First-principles data

When SiF2N(CH3)2(ads) on CoSi2(110) with Co/Si termination is calculated with r2SCAN+rVV10//rev-vdW-DF2 (remark: the same calculation in rev-vdW-DF2 missed its lab check), the formation energy with gas-phase CH4, NH3, SiH4, HF and H2 molecules as reference is -2.70 eV.
We ran r2SCAN+rVV10 on initially unpassivated, dimerized diamond (100) in the symmetric (2×1) structure, after adsorbing 1.0 oxygen atoms per nm² (simulation cell with a 1.01 nm² cross-section parallel to the surface) (remark: from a provisional projection; r2SCAN+rVV10's magnetism here may be an artefact) and found that its ICOHP_avg,before of retained C–C back bonds for surface C that ends up bonded to 1 added O is -12.84 eV and its bond-averaged ICOHP for intact back bonds from surface C with 1 added O to neighboring C, after modification is -10.59 eV.
We ran HSE06 on r2SCAN+rVV10 geometries on a stack of α-In2Se3-type Ga2Se3 (fourfold side up), α-In2Se3-type Ga2Se3 (fourfold side down) and α-In2Se3-type Ga2Se3 (fourfold side down) (bottom to top) in AcBbA BcCaB CaAbC stacking (sites labeled bottom to top, uppercase for anions and lowercase for cations) (remark: not checked against measurements) and found that its contribution of layer 2 from the bottom to the conduction band minimum is 47 % and its contribution of layer 3 from the bottom to the conduction band minimum is 2 %.
We ran r2SCAN-D4//ωB97X-D3(BJ) on the gas-phase dissociative ionization e⁻ + TiCl2(NMe2) → TiCl(NMe2) + Cl⁺ + 2 e⁻ (remark: not checked against measurements) and found that its thermodynamic energy threshold E_thr at 0 K is 18.01 eV.
When the gas-phase dissociation ZnMe(StBu) → ZnMe + StBu is calculated with PBE0-D3(BJ)//ωB97X-D3(BJ) (remark: not checked against measurements), the energy required to break the bond at T = 0 K is 3.40 eV.
When the reaction O-[C3H9Si]* + AlMe2(OiPr) → O-AlMe(OiPr)* + [C3H9Si]Me (AlMe2(OiPr) = isopropoxodimethylaluminium) at a full inhibitor layer of (dimethylamino)trimethylsilane (bound by SiMe3(NMe2) + H* → SiC3H9* + C2H7N; 2.8 per nm²) on a-SiO2 slab with 4.1 surface OH per nm² (A = 1.45 nm², P = 10 Pa) is calculated with transition-state theory on rev-vdW-DF2//r2SCAN+rVV10 (remark: not checked against measurements; one patch of a glass that a learned potential made; the slab has a lower form; with estimated vibrations), the lg(r_net / s⁻¹) per site, competing pathways excluded, T = 150 °C is -18.0, the lg(r_net / s⁻¹) per site, competing pathways excluded, T = 250 °C is -15.4 and the lg(r_net / s⁻¹) per site, competing pathways excluded, T = 350 °C is -13.6.
When vacancy-mediated migration of Cr in cubic Al3Sc (scandium trialuminide) (Pm-3m, cubic) (substitutional on the Al site, paired with V_Al) is calculated with optB86b-vdW on r2SCAN geometries (remark: not checked against measurements), the vacancy–solute binding energy, positive for attraction is -0.06 eV.
We ran r2SCAN+rVV10 on an adatom of S on free-standing monolayer 1T-HfS2 (remark: not checked against measurements) and found that its neutral defect formation energy (α-sulfur reference) is 0.97 eV, its E_f (q = 0, Hf-rich) is 3.57 eV and its E_f (q = 0, S-rich) is 0.97 eV.
We ran HSE06 ΔSCF on r2SCAN+rVV10 geometries on a C atom (bonded to 2 H, N and C) of gaseous ethylamine (EtNH2) (free gas-phase molecule) and found that its C 1s CEBE (vs. vacuum, calibrated to one measured line) is 291.54 eV and its C 1s binding energy shift relative to C bonded to 4 H in gas-phase CH4 is 0.70 eV.
When Mo at an interstitial site in baddeleyite-type hafnium dioxide (M_tot = 2 μ_B at q = +4, M_tot = 1 μ_B at q = +3) is calculated with DD-r2SCAN (remark: the spin is unsure; an unsure charge correction; the host also self-traps holes; such barriers missed their lab check, and real ones can be far lower), the classical thermal barrier for hole capture from the 1D configuration-coordinate model, starting charge state +3 is 0.74 eV and the Marcus hole-capture barrier, q = +3 is 0.70 eV.
When AlH2F_ad → AlHF_ad + H_ad on Al-terminated γ-TiAl (110) is calculated with rev-vdW-DF2, the transition-state Al–H bond length for the bond being broken is 2.13 Å, the TS imaginary mode frequency with a frozen slab (absolute value) is 388 cm-1, the net charge on the adsorbate at the saddle point (Bader partitioning) is -1.44 e and the ΔE_ZPE‡ for the forward reaction is -0.07 eV.
When Rh at an interstitial site in wurtzite gallium(III) nitride (M_tot = 0 μ_B at q = +3, M_tot = 1 μ_B at q = +2) is calculated with DD-r2SCAN (remark: such values missed their lab check), the PL band width W(0 K) for electron capture by the +3 state is 0.41 eV.
When hydrogen interstitial (H_i) in amorphous In-Ga oxide with In:Ga = 1:5 (site-averaged (8 sites) with 1 In + 1 Ga in the surrounding shell) is calculated with DFT-HSE06 (remark: a learned potential made the glass; not checked against measurements; a larger cell would probably lower r2SCAN's barrier at some sites), the minimum barrier for a single hop converting M–H to hydroxyl, q = -1 is 1.08 eV.
When the protonolysis reaction NbI5(g) + HCl(g) → NbClI4(g) + HI(g) is calculated with PBE0-D3(BJ)//ωB97X-D3(BJ) (remark: the same calculation in ωB97M-V missed its lab check on transition metals' reaction enthalpies), the molar reaction enthalpy Δ_rH at T = 298 K is -4.5 kJ/mol.
When c-Ge (Fd-3m) at a substitutional In doping level of 6.8×10²⁰ cm⁻³ (atomic fraction 1.56%) (periodic neutral impurities, r2SCAN lattice of the undoped host, spin-orbit coupling neglected, conduction band minimum taken at the L point) is calculated with TASK on r2SCAN geometries (remark: not checked against measurements), the Fermi level penetration into the valence band (rigid bands of the pure host, same hole density) is 0.361 eV and the Fermi-level density of states N(E_F) for the same number of holes in rigid host bands is 3.1e+21 per eV per cm³.
When an isolated pair of neutral Ru and Cs atoms (lowest electronic state found, relative to the separate atoms) is calculated with scalar-relativistic CCSD(T) (remark: not checked against measurements), the interatomic potential at 0.35 Å is 9007.1 eV, the interatomic potential at 0.4 Å is 6228.2 eV, the interatomic potential at 0.45 Å is 4504.7 eV, the interatomic potential at 0.5 Å is 3346.4 eV, the interatomic potential at 0.6 Å is 1905.1 eV and the interatomic potential at 0.7 Å is 1103.5 eV.
When the aqueous etch step in which H2O, aided by the H2PO4⁻ ion, breaks the Si-O bond of the SiO2 model cluster SiF3-OSiH3 (1 M etchant, 3 more waters treated explicitly, associative channel) is calculated with ωB97M-V/SMD//B3LYP-D4 (remark: this method missed its lab check), the G(product complex) − G(separated reactants) at 25 °C is 6.3 kJ/mol.
We ran ωB97M-V//ωB97X-D3(BJ) on the gas-phase fragmentation [NiOI]⁺ (rearranged structure) → I⁺ + NiO (remark: not checked against measurements; includes a large, rough spin-orbit shift; spin-contaminated; lacks the spin-orbit correction) and found that its dissociation energy at 0 K is 3.75 eV.
When a vacant Ga site in beta-gallia (at the Ga site with 4 O neighbors (average distance 1.84 Å), spin moment 2 μB in the -1 charge state and 1 μB in the -2 charge state, with the -1 charge state in a metastable structure) is calculated with DFT-r2SCAN (remark: one charge is never the lowest (negative U); such energies were too low in their lab check), the vertical emission energy for radiative capture of an electron by the defect in charge state -1 is 1.29 eV.
We ran DFT-r2SCAN on an O atom (bonded to 3 In; to 4 In without the defect; 2.45 Å from the defect) at an O vacancy holding one H (charge -1; as H on metal; the missing O was bonded to 3 In and 1 Zn; nearest metals In at 2.1 Å, Zn at 2.3 Å, In at 2.5 Å, In at 2.8 Å and Ga at 3.0 Å) in InGaZnO4 in the amorphous state (remark: such values missed their lab check; a learned potential made the glass; it may ionize in a larger cell; metals trap two of the electrons, and in HSE06 such forms are almost never as stable as charge +1; includes a lasting rearrangement of the glass) and found that its ¹⁷O C_Q is 6.20 MHz and its asymmetry parameter η of the electric field gradient tensor is 0.78.
When a vacancy of O next to interstitial H in HfSiO4 (I41/amd) (charge 0, spin 1/2, about Cs symmetry, nucleus: Hf with 7 O at 2.10 to 2.31 Å and 1 H at 2.33 Å, 3.66 Å from the atom with the most spin) is calculated with PBEsol on HSE06 geometries (remark: this charge is never the stable one), the site spin magnetisation (Voronoi-cell integration) is 0.188 electrons.
We ran G0W0 from r2SCAN + r2SCAN relaxation energies on substitutional Ba on the Ge site in zinc-blende Ge0.5Si0.5 (F-43m, cubic) (remark: not converged with the cell's size; not checked against measurements) and found that its (0/-) CTL above the VBM is 0.65 eV.
We ran BEEF-vdW on rescaled rev-vdW-DF2 geometries on the δ-Ni2Si(100) slab in which one Ni atom 0.7 Å below the Ni-terminated surface is replaced by W (lattice parameters b < a < c) (remark: the same calculation in rev-vdW-DF2 missed its lab check on pure metals) and found that its energy of the impurity at this site relative to the same kind of site 3.8 Å deep (negative means more stable here) is 0.54 eV.
We ran r2SCAN+rVV10 on an α-PbO2-type (TiO2)_8 cell with 1 × Sr_Ti and 1 × V_O (lowest-energy config. found, stress σ = 0) (remark: this method missed its lab check; the α-PbO2-type cell is probably only metastable; the α-PbO2-type cell is partly reconstructed; these methods wrongly put other TiO2 phases below rutile; the α-PbO2-type cell's phonons weren't tested) and found that its total energy with respect to the rutile phase is -85.2 meV per formula unit.
We ran DFT-r2SCAN on an O atom (bonded to 2 In and 1 Ga; 3.62 Å from the defect) at interstitial H (charge +1; as a hydroxyl; nearest metals Ga at 2.4 Å, In at 2.7 Å, Ga at 3.0 Å, Ga at 3.0 Å and In at 3.1 Å) in amorphous In-Ga oxide (In:Ga = 1:1) (remark: not checked against measurements; a learned potential made the glass; without the cell's charged background, about 0.2 eV higher per unit of positive charge; with the core hole its sign may differ) and found that its initial-state contribution to the O 1s binding energy shift from the average over O atoms in the defect-free film is 0.29 eV and its change in the atom's initial-state O 1s binding energy on introducing the defect is 0.44 eV.
When an α-PbO2-type (TiO2)_12 cell with 2 × In_Ti and 1 × V_O (lowest-energy config. found, stress σ = 0) is calculated with HSE06 on r2SCAN+rVV10 geometries (remark: the same calculation in r2SCAN+rVV10 missed its lab check; the rutile cell can't hold a distortion that may lower it; these methods wrongly put other TiO2 phases below rutile; the α-PbO2-type cell's phonons weren't tested), the total energy with respect to the rutile phase is -8.6 meV per formula unit.
We ran binary-encounter-Bethe (BEB) theory on Hartree-Fock orbitals with an ωB97M-V threshold on gaseous SiMe2(OH) (name: hydroxodimethylsilicon) (remark: not checked against measurements) and found that its total electron ionization cross section at 8 eV is 0.140 Å², its total electron ionization cross section at 10 eV is 0.499 Å², its total electron ionization cross section at 12 eV is 0.825 Å², its total electron ionization cross section at 15 eV is 1.56 Å², its total electron ionization cross section at 20 eV is 3.92 Å² and its total electron ionization cross section at 30 eV is 7.37 Å².
When gaseous GaCl3(OH2) (name: aquatrichlorogallium) is calculated with ωB97X-D3(BJ), the ∠(Cl–Ga–O)_max is 105 degrees.
When Ru(C2H5)(CO)(ads) → Ru(CO)(ads) + C2H5(ads) on Ru(10-11) is calculated with harmonic transition-state theory on r2SCAN+rVV10//rev-vdW-DF2 (remark: the same calculation in rev-vdW-DF2 missed its lab check on barriers), the 200 °C forward rate constant, log10(k/s⁻¹) is 10.6, the 300 °C forward rate constant, log10(k/s⁻¹) is 11.0, the 400 °C forward rate constant, log10(k/s⁻¹) is 11.2 and the log10(k_rev/s⁻¹) at 300 °C, per site at unit coverages is 9.2.
We ran r2SCAN+rVV10 on a free-standing Hf0.5Zr0.5O2 slab (parent phase: polar orthorhombic Pca21, orientation: (001), cation layers: 8) (P ∥ c, alt. Hf/Zr planes, 1×2 cell, 1 O²⁻ per 53 Å² relocated from (−) face to (+) face) (remark: not checked against measurements) and found that its surface stress along the 5.04 Å cell edge (tensile positive) is 1.26 N/m, its surface stress ⊥ 5.04 Å cell edge (+ tensile, − compressive) is 1.09 N/m and its magnitude of the surface stress f_xy (x along the 5.04 Å cell edge) is 0.01 N/m.
We ran transition-state theory on ωB97M-V//r2SCAN+rVV10 on the etch step (*Si)2SiCl2 + Cl2(g) → (*Si)SiCl3 + *SiCl (Cl2 breaking the Si-Si back bond; once the site has reacted with 1 Cl2) on Si(100)-(2×1):Cl with one Cl on each dimer atom (simulation cell with a 1.18 nm² cross-section parallel to the surface) (remark: r2SCAN+rVV10 missed its lab check on barriers; a lower path may exist; includes the strain of a crowded layer) and found that its lg(r/s⁻¹) per free surface site at 25 °C, starting from the gas at a pressure of 1 Torr is -7.1, its lg(r/s⁻¹) per free surface site at 250 °C, starting from the gas at a pressure of 1 Torr is -3.1, its lg(r/s⁻¹) per free surface site at 600 °C, starting from the gas at a pressure of 1 Torr is -0.8, its log10 of the rate coefficient in s⁻¹ for crossing the activation barrier from the adsorbed state, 25 °C is -0.5 and its log10 of the rate coefficient in s⁻¹ for crossing the activation barrier from the adsorbed state, 250 °C is 4.7.
We ran detailed balance with unit sticking on optB88-vdW//rev-vdW-DF2 on Si-terminated IrSi(011) slab (axes b < a < c) carrying adsorbed NO (remark: the same calculation in rev-vdW-DF2 missed its lab check on binding energies) and found that its log10 of the desorption rate constant in s⁻¹ at 200 °C is 0.5, its log10 of the desorption rate constant in s⁻¹ at 300 °C is 3.4 and its log10 of the desorption rate constant in s⁻¹ at 400 °C is 5.4.